First-principles data

Compound	Space group	Theory	Remark	Enthalpy of formation [eV atom⁻¹]	experimental value
HfMoSi	Pnma	DFT-PBEsol	-	-0.8	-
GaN$_8$ScY$_6$	C2/m	DFT-PBE	doubtful: it includes the strain energy of another functional's geometry	-1.5	-
CoCu2Ti	P4mm	DFT-PBE	doubtful: it includes the strain energy of another functional's geometry	-0.1	-
SSe$_5$Sn$_3$	Cm	DFT (LDA)	doubtful: it includes the strain energy of another functional's geometry	-0.4	-
CuAuSn	I4/mmm	DFT-r2SCAN	doubtful: it includes the strain energy of another functional's geometry	-0.1	-
stishovite (SiO2)	P42/mnm	SevenNet-l3i5+D3(BJ) (machine-learned potential)	-	-2.7	formation enthalpy -874.4 kJ/mol (stishovite, 298 K)
LaNiZn	P-62m	PW91	doubtful: it includes the strain energy of another functional's geometry	-0.4	-
ordered Ba$_{0.5}$Sr$_{0.5}$Al$_4$	C2/m	DFT-r2SCAN	doubtful: it includes the strain energy of another functional's geometry	-0.3	-
CGePbSi	R3m	DFT-PBEsol	doubtful: it includes the strain energy of another functional's geometry	0.6	-
BaH$_3$NSe$_6$Sr	P-62c	DFT-PBE	-	-0.5	-
Ga$_5$InTe$_6$	Cm	SevenNet-0+D3(BJ) (machine-learned potential)	-	-0.3	-
Cd$_2$GaIn$_3$O$_8$	R-3m	DFT-PBE	-	-1.5	-
Al2PSb	P3m1	LAK	doubtful: it includes the strain energy of another functional's geometry	-0.4	-
La$_4$O$_3$STe$_2$	C222	DFT-PBEsol	-	-2.7	-
Al$_2$InO$_6$Sc	Cm	DFT (LDA)	-	-3.0	-
N$_2$ScY	P4/mmm	DFT-PBE	-	-1.7	-